{"formula": "Ba₂Te₂S₅", "sg": "P-1", "xc": "r²SCAN+rVV10 shifted to the HSE06 gap", "static index of refraction (electronic only)": 2.95, "ε∞": 8.73, "birefringence Δn at long wavelengths": 1.622, "birefringence at a wavelength of 589 nm": 1.384, "direct absorption onset at α = 1 μm⁻¹ [eV]": 1.35, "calculated onset energy in excess of the band gap Eg [eV]": 0.21}
{"formula": "Rb₂KTlF₆", "sg": "C2/m", "xc": "r²SCAN shifted to the HSE06 gap", "static index of refraction (electronic only)": 1.47, "ε∞": 2.15, "index of refraction at 589 nm": 1.48, "birefringence Δn at long wavelengths": 0.005, "birefringence at a wavelength of 589 nm": 0.005, "Vd": 61}
{"formula": "Tl2HfBr5Cl", "sg": "I4mm", "xc": "r²SCAN+rVV10 shifted to the HSE06 gap", "static index of refraction (electronic only)": 2.10, "ε∞": 4.40, "index of refraction at 589 nm": 2.18, "birefringence Δn at long wavelengths": 0.003, "birefringence at a wavelength of 589 nm": 0.003, "Vd": 19}
{"formula": "KSr₂NpO₅", "sg": "Immm", "xc": "r²SCAN shifted to the HSE06 gap", "static index of refraction (electronic only)": 1.82, "ε∞": 3.32, "index of refraction at 589 nm": 1.85, "birefringence Δn at long wavelengths": 0.076, "birefringence at a wavelength of 589 nm": 0.080, "Vd": 37}
{"formula": "Tl₃Zn₂CrF₉", "sg": "C2/m", "xc": "r²SCAN+U shifted to the HSE06 gap", "static index of refraction (electronic only)": 1.80, "ε∞": 3.23, "index of refraction at 589 nm": 1.83, "birefringence Δn at long wavelengths": 0.012, "birefringence at a wavelength of 589 nm": 0.021, "Vd": 27}
{"formula": "Ba2CdNpS5", "sg": "Cmc21", "xc": "r²SCAN+rVV10 shifted to the HSE06 gap", "static index of refraction (electronic only)": 2.32, "ε∞": 5.39, "index of refraction at 589 nm": 2.45, "birefringence Δn at long wavelengths": 0.092, "birefringence at a wavelength of 589 nm": 0.127, "direct absorption onset at α = 1 μm⁻¹ [eV]": 2.61}
{"formula": "HfZrSe₄", "sg": "C2/m", "xc": "r²SCAN+rVV10 shifted to the HSE06 gap", "static index of refraction (electronic only)": 3.12, "ε∞": 9.72, "index of refraction at 589 nm": 4.30, "birefringence Δn at long wavelengths": 0.596, "birefringence at a wavelength of 589 nm": 1.379, "direct absorption onset at α = 1 μm⁻¹ [eV]": 1.88}
{"formula": "Cs₂CaCuBr₅", "sg": "Cmc2₁", "xc": "r²SCAN+rVV10 shifted to the HSE06 gap", "static index of refraction (electronic only)": 1.74, "ε∞": 3.03, "index of refraction at 589 nm": 1.77, "birefringence Δn at long wavelengths": 0.027, "birefringence at a wavelength of 589 nm": 0.033, "Vd": 34}
{"formula": "CuPuBr₆", "sg": "C2/m", "xc": "r²SCAN+rVV10 shifted to the HSE06 gap", "static index of refraction (electronic only)": 2.22, "ε∞": 4.91, "index of refraction at 589 nm": 2.75, "birefringence Δn at long wavelengths": 0.178, "birefringence at a wavelength of 589 nm": 0.764, "direct absorption onset at α = 1 μm⁻¹ [eV]": 2.07}
{"formula": "Na₂C₂", "sg": "I4₁/acd", "xc": "r²SCAN shifted to the HSE06 gap", "static index of refraction (electronic only)": 1.63, "ε∞": 2.64, "index of refraction at 589 nm": 1.66, "birefringence Δn at long wavelengths": 0.107, "birefringence at a wavelength of 589 nm": 0.116, "Vd": 29}
{"formula": "LiRa₂ReO₆", "sg": "Fm-3m", "xc": "r²SCAN shifted to the HSE06 gap", "static index of refraction (electronic only)": 2.21, "ε∞": 4.87, "index of refraction at 589 nm": 2.31, "Vd": 15, "direct absorption onset at α = 1 μm⁻¹ [eV]": 3.65, "calculated onset energy in excess of the band gap Eg [eV]": 0.33}
{"formula": "C7H4Ag3O5P", "sg": "P21/c", "xc": "r²SCAN+rVV10 shifted to the HSE06 gap", "static index of refraction (electronic only)": 1.96, "ε∞": 3.83, "index of refraction at 589 nm": 2.02, "birefringence Δn at long wavelengths": 0.241, "birefringence at a wavelength of 589 nm": 0.283, "Vd": 19}
{"formula": "TlPb₂NpBr₈", "sg": "P2/m", "xc": "r²SCAN+rVV10 shifted to the HSE06 gap", "static index of refraction (electronic only)": 2.00, "ε∞": 4.00, "index of refraction at 589 nm": 2.07, "birefringence Δn at long wavelengths": 0.042, "birefringence at a wavelength of 589 nm": 0.052, "Vd": 19}
{"formula": "YbFeOSe", "sg": "P6₃mc", "xc": "r²SCAN shifted to the HSE06 gap", "static index of refraction (electronic only)": 3.20, "ε∞": 10.2, "index of refraction at 589 nm": 2.79, "birefringence Δn at long wavelengths": 0.186, "birefringence at a wavelength of 589 nm": 0.474, "direct absorption onset at α = 1 μm⁻¹ [eV]": 1.52}
{"formula": "VCoSi", "sg": "F-43m", "xc": "r²SCAN shifted to the HSE06 gap", "static index of refraction (electronic only)": 4.55, "ε∞": 20.7, "index of refraction at 589 nm": 6.62, "direct absorption onset at α = 1 μm⁻¹ [eV]": 2.01, "calculated onset energy in excess of the band gap Eg [eV]": 0.48, "direct absorption onset at α = 10 μm⁻¹ [eV]": 2.17}
{"formula": "Fe2Cr3O12", "sg": "P-1", "xc": "r²SCAN+U shifted to the HSE06 gap", "static index of refraction (electronic only)": 2.24, "ε∞": 5.02, "index of refraction at 589 nm": 2.40, "birefringence Δn at long wavelengths": 0.035, "birefringence at a wavelength of 589 nm": 0.052, "Vd": 9.5}
{"formula": "AgOsCl₅", "sg": "C2/c", "xc": "r²SCAN+rVV10 shifted to the HSE06 gap", "static index of refraction (electronic only)": 2.37, "ε∞": 5.60, "index of refraction at 589 nm": 2.55, "birefringence Δn at long wavelengths": 0.123, "birefringence at a wavelength of 589 nm": 0.546, "direct absorption onset at α = 1 μm⁻¹ [eV]": 1.80}
{"formula": "Ba₂ZrS₄", "sg": "Pnma", "xc": "r²SCAN+rVV10 shifted to the HSE06 gap", "static index of refraction (electronic only)": 2.27, "ε∞": 5.15, "index of refraction at 589 nm": 2.39, "birefringence Δn at long wavelengths": 0.090, "birefringence at a wavelength of 589 nm": 0.105, "Vd": 13}
{"formula": "Ca₂TiVO₆", "sg": "C2/m", "xc": "r²SCAN+U shifted to the HSE06 gap", "static index of refraction (electronic only)": 2.27, "ε∞": 5.14, "index of refraction at 589 nm": 2.39, "birefringence Δn at long wavelengths": 0.071, "birefringence at a wavelength of 589 nm": 0.083, "direct absorption onset at α = 1 μm⁻¹ [eV]": 2.40}
{"formula": "KNp(SO4)2", "sg": "P-1", "xc": "r²SCAN shifted to the HSE06 gap", "static index of refraction (electronic only)": 1.68, "ε∞": 2.81, "index of refraction at 589 nm": 1.69, "birefringence Δn at long wavelengths": 0.034, "birefringence at a wavelength of 589 nm": 0.035, "Vd": 67}
{"formula": "KAu₃TiSe₄", "sg": "P-43m", "xc": "r²SCAN+rVV10 shifted to the HSE06 gap", "static index of refraction (electronic only)": 2.75, "ε∞": 7.55, "index of refraction at 589 nm": 3.16, "direct absorption onset at α = 1 μm⁻¹ [eV]": 1.68, "calculated onset energy in excess of the band gap Eg [eV]": 0.78, "direct absorption onset at α = 10 μm⁻¹ [eV]": 2.44}
{"formula": "Ba₂CdUO₆", "sg": "C2/m", "xc": "r²SCAN shifted to the HSE06 gap", "static index of refraction (electronic only)": 2.01, "ε∞": 4.06, "index of refraction at 589 nm": 2.06, "birefringence Δn at long wavelengths": 0.021, "birefringence at a wavelength of 589 nm": 0.023, "Vd": 33}
{"formula": "CaGa₂O₄", "sg": "Ama2", "xc": "r²SCAN shifted to the HSE06 gap", "static index of refraction (electronic only)": 1.74, "ε∞": 3.04, "index of refraction at 589 nm": 1.77, "birefringence Δn at long wavelengths": 0.043, "birefringence at a wavelength of 589 nm": 0.044, "Vd": 40, "observed": "CaGa2O4 (phase not stated): refractive index = 1.751 (at 589 nm, least principal value)"}
{"formula": "NaLiB₂N₂H₁₀", "sg": "P-1", "xc": "r²SCAN shifted to the HSE06 gap", "static index of refraction (electronic only)": 1.54, "ε∞": 2.36, "index of refraction at 589 nm": 1.55, "birefringence Δn at long wavelengths": 0.009, "birefringence at a wavelength of 589 nm": 0.011, "Vd": 51}